According to HSE06 on r2SCAN+rVV10 geometries, rock-salt AlN co-doped with 12.5 at.% Ca and 12.5 at.% Ti (cation basis) (zero pressure, one Al$_{36}$Ca$_{6}$Ti$_{6}$N$_{48}$ SQS) (remark: not checked against measurements) has a valence-band-edge shift from the wurtzite phase, referenced to the anions of 0.14 eV and a ΔE$_{c}$ relative to wurtzite (anion-aligned) of -0.17 eV. At the HSE06 on r2SCAN+rVV10 geometries level, cubic rocksalt (B1) ZnO with 25% magnesium substitution on the cation sublattice (zero pressure, one Zn$_{36}$Mg$_{12}$O$_{48}$ SQS) (remark: not checked against measurements) shows a valence-band-edge shift from the wurtzite phase, referenced to the anions of 0.26 eV and a ΔE$_{c}$ relative to wurtzite (anion-aligned) of 0.51 eV. At the HSE06 on r2SCAN+rVV10 geometries level, cubic zinc-blende GaN with 33.3% of the cations substituted by Lu (zero pressure, one Ga$_{32}$Lu$_{16}$N$_{48}$ SQS) (remark: not checked against measurements) shows a valence-band-edge shift from the wurtzite phase, referenced to the anions of -0.09 eV and a ΔE$_{c}$ relative to wurtzite (anion-aligned) of -0.12 eV. According to HSE06 on r2SCAN+rVV10 geometries, cubic zinc-blende Al$_{0.75}$Sc$_{0.25}$N with 2.08% of the cations substituted by Lu (zero pressure, one Al$_{35}$Sc$_{12}$LuN$_{48}$ SQS) (remark: not checked against measurements) has a valence-band-edge shift from the wurtzite phase, referenced to the anions of -0.08 eV and a ΔE$_{c}$ relative to wurtzite (anion-aligned) of -0.78 eV. According to HSE06 on r2SCAN+rVV10 geometries, cubic zinc-blende Al$_{0.75}$Sc$_{0.25}$N with 16.7% of the cations substituted by Y (zero pressure, one Al$_{28}$Sc$_{12}$Y$_{8}$N$_{48}$ SQS) (remark: not checked against measurements) has a valence-band-edge shift from the wurtzite phase, referenced to the anions of -0.10 eV and a ΔE$_{c}$ relative to wurtzite (anion-aligned) of -0.57 eV. At the HSE06 on r2SCAN+rVV10 geometries level, cubic rocksalt (B1) AlN with 25% scandium substitution on the cation sublattice (zero pressure, one Al$_{36}$Sc$_{12}$N$_{48}$ SQS) (remark: not checked against measurements) shows a valence-band-edge shift from the wurtzite phase, referenced to the anions of 1.10 eV and a ΔE$_{c}$ relative to wurtzite (anion-aligned) of -0.68 eV. At the HSE06 on r2SCAN+rVV10 geometries level, layered hexagonal GaN alloyed with Mg and Nb (33.3% and 16.7% of the cation sublattice, respectively), flat layers imposed (zero pressure, one Ga$_{24}$Mg$_{16}$Nb$_{8}$N$_{48}$ SQS) (remark: not checked against measurements) shows a valence-band-edge shift from the wurtzite phase, referenced to the anions of -0.29 eV and a ΔE$_{c}$ relative to wurtzite (anion-aligned) of -0.43 eV. According to HSE06 on r2SCAN+rVV10 geometries, layered hexagonal AlN (layers constrained to be planar) with 8.33% of the cations replaced by La atoms that fill adjacent basal planes one after another (Al$_{44}$La$_{4}$N$_{48}$ cell at its equilibrium lattice parameters) (remark: not checked against measurements) has a valence-band-edge shift from the wurtzite phase, referenced to the anions of 0.73 eV and a ΔE$_{c}$ relative to wurtzite (anion-aligned) of 0.37 eV. According to HSE06 on r2SCAN+rVV10 geometries, (Zn, O)-codoped rock-salt Al$_{0.75}$Sc$_{0.25}$N with 4.17% of the cations replaced by Zn and 4.17% of the anions by O (zero pressure, one Al$_{34}$Sc$_{12}$Zn$_{2}$N$_{46}$O$_{2}$ SQS) (remark: not checked against measurements) has a valence-band-edge shift from the wurtzite phase, referenced to the anions of 0.81 eV and a ΔE$_{c}$ relative to wurtzite (anion-aligned) of -0.59 eV. According to HSE06 on r2SCAN+rVV10 geometries, the planar-constrained layered hexagonal phase of AlN with scandium occupying entire c-axis columns at a cation fraction of 41.7% (Al$_{28}$Sc$_{20}$N$_{48}$ cell at its equilibrium lattice parameters) (remark: not checked against measurements) has a valence-band-edge shift from the wurtzite phase, referenced to the anions of 1.35 eV and a ΔE$_{c}$ relative to wurtzite (anion-aligned) of -0.53 eV. According to HSE06 on r2SCAN+rVV10 geometries, layered hexagonal (held flat) GaN with Ca on 16.7% of the cation sites and Si on 16.7% of the cation sites (stress-free, one quasi-random Ga32Ca8Si8N48 cell) (remark: not checked against measurements) has a valence-band-edge shift from the wurtzite phase, referenced to the anions of 0.23 eV and a ΔE$_{c}$ relative to wurtzite (anion-aligned) of -0.23 eV. According to HSE06 on r2SCAN+rVV10 geometries, ZnO in the flat-layer P6_3/mmc-type hexagonal structure (planarity imposed), 16.7% of cation sites occupied by Sr (zero pressure, one Zn$_{40}$Sr$_{8}$O$_{48}$ SQS) (remark: not checked against measurements) has a valence-band-edge shift from the wurtzite phase, referenced to the anions of 0.05 eV and a ΔE$_{c}$ relative to wurtzite (anion-aligned) of 0.02 eV. According to HSE06 on r2SCAN+rVV10 geometries, Zn/O co-substituted zinc-blende Al$_{0.75}$Sc$_{0.25}$N with cation-site Zn and anion-site O fractions of 2.08% and 2.08% respectively (zero pressure, one Al$_{35}$Sc$_{12}$ZnN$_{47}$O SQS) (remark: not checked against measurements) has a valence-band-edge shift from the wurtzite phase, referenced to the anions of -0.06 eV and a ΔE$_{c}$ relative to wurtzite (anion-aligned) of -0.80 eV. At the HSE06 on r2SCAN+rVV10 geometries level, layered hexagonal (held flat) GaN with Sb on 4.17% of the cation sites (stress-free, one quasi-random Ga46Sb2N48 cell) (remark: not checked against measurements) shows a valence-band-edge shift from the wurtzite phase, referenced to the anions of 0.29 eV and a ΔE$_{c}$ relative to wurtzite (anion-aligned) of -0.12 eV. According to HSE06 on r2SCAN+rVV10 geometries, sphalerite-structure AlN:(Zn,V) with 33.3 at.% Zn and 16.7 at.% V relative to all cations (zero pressure, one Al$_{24}$Zn$_{16}$V$_{8}$N$_{48}$ SQS) (remark: not checked against measurements) has a valence-band-edge shift from the wurtzite phase, referenced to the anions of -0.13 eV and a ΔE$_{c}$ relative to wurtzite (anion-aligned) of -0.29 eV. At the HSE06 on r2SCAN+rVV10 geometries level, ZnO in the flat-layer P6_3/mmc-type hexagonal structure (planarity imposed), 16.7% of cation sites occupied by Mg (zero pressure, one Zn$_{40}$Mg$_{8}$O$_{48}$ SQS) (remark: not checked against measurements) shows a valence-band-edge shift from the wurtzite phase, referenced to the anions of 0.10 eV and a ΔE$_{c}$ relative to wurtzite (anion-aligned) of 0.08 eV.